Computed values

Q: What does HSE06 + transition-state theory with r2SCAN prefactors give for V_O in low-density a-InGaZnO4 (5.53 g/cm³) (structure 8, 168 atoms per cell) (remark: a learned potential made the glass; not checked against measurements)?
A: The log10 of the defect's diffusivity in cm²/s (charge +2, at 100 °C) is -18.9, the log10 of the defect's diffusivity in cm²/s (charge +2, at 200 °C) is -15.4, the log10 of the defect's diffusivity in cm²/s (charge +2, at 300 °C) is -13.2 and the log10 of the defect's diffusivity in cm²/s (charge +2, at 400 °C) is -11.7.